First-principles data

[HISS] monoclinic BaLaNiBiO6 (Cm, no. 8): calculated largest gap near EF = 0.495 eV, calculated ε(lowest unoccupied) − ε(highest occupied) = 0.495 eV
[HSE12s] CrVMoO7 (P-1): calculated largest gap near EF = 4.209 eV, calculated ε(lowest unoccupied) − ε(highest occupied) = 4.209 eV, highest spin magnetic moment among all atomic sites = 2.588 μ_B
[TM] orthorhombic Zn7Se6Te (Imm2, no. 44), neutral Zn monovacancy (V_Zn) (site 3 of 4), cell size N_atoms = 28: calculated largest gap near EF = 1.009 eV, calculated ε(lowest unoccupied) − ε(highest occupied) = 0.000 eV
[HLE17] rhombohedral Pb3SnO6 (R-3, no. 148), As incorporated on the Sn sublattice (As_Sn), site fraction 1/4: calculated largest gap near EF = 0.696 eV, calculated ε(lowest unoccupied) − ε(highest occupied) = 0.000 eV
[rVV10] triclinic BSeS (P-1, no. 2): calculated largest gap near EF = 1.417 eV, calculated ε(lowest unoccupied) − ε(highest occupied) = 1.417 eV
[DFT (LDA)] Hg3ZrSe2Cl6 (P21/c): calculated largest gap near EF = 2.567 eV, calculated ε(lowest unoccupied) − ε(highest occupied) = 2.567 eV
[DFT (LDA)] rhombohedral NaNiAsO4 (R-3, no. 148): calculated largest gap near EF = 0.777 eV, calculated ε(lowest unoccupied) − ε(highest occupied) = 0.777 eV
[DFT-HSE06] orthorhombic SrPb3S4 (Cmmm, no. 65): calculated largest gap near EF = 1.273 eV, calculated ε(lowest unoccupied) − ε(highest occupied) = 1.273 eV
[r2SCAN+D4] tetragonal Sr8AuP5 (I-4, no. 82), O incorporated on the P sublattice (O_P) (site 2 of 2), site fraction 1/10: calculated largest gap near EF = 0.778 eV, calculated ε(lowest unoccupied) − ε(highest occupied) = 0.196 eV
[DFT-r2SCAN] orthorhombic Pb5SnS3Se3 (Pmm2, no. 25): calculated largest gap near EF = 0.331 eV, calculated ε(lowest unoccupied) − ε(highest occupied) = 0.331 eV
[sX-LDA] tetragonal YInAl2N4 (I-4, no. 82), neutral In monovacancy (V_In), cell size N_atoms = 40 (remark: doubtful): calculated largest gap near EF = 0.696 eV
[DFT-HSE06] Cd4ZnSTe4 (R3m), Se substituting for Te (site 1 of 4), 1 in 16: calculated largest gap near EF = 1.165 eV, calculated ε(lowest unoccupied) − ε(highest occupied) = 1.165 eV
[MGGAC] orthorhombic Cd2GeAs4 (Pnma, no. 62) (remark: doubtful: the k-points may have missed a band edge, or a crossing of bands): calculated largest gap near EF = 0.920 eV, calculated ε(lowest unoccupied) − ε(highest occupied) = 0.920 eV
[DFT-PBEsol] monoclinic HfTi5N4O6 (Cm, no. 8), Zr incorporated on the Ti sublattice (Zr_Ti) (site 2 of 5), site fraction 1/15: calculated largest gap near EF = 1.706 eV, calculated ε(lowest unoccupied) − ε(highest occupied) = 1.706 eV
[DFT-PBEsol] Mg2AgGaS4 (I-42m), P substituting for S, 1 in 16: calculated largest gap near EF = 1.388 eV, calculated ε(lowest unoccupied) − ε(highest occupied) = 0.073 eV
[DFT-r2SCAN] rhombohedral potassium hexafluorobromate (KBrF6) (R-3m, no. 166), Cs incorporated on the K sublattice (Cs_K), site fraction 1/8: calculated largest gap near EF = 4.131 eV, calculated ε(lowest unoccupied) − ε(highest occupied) = 4.131 eV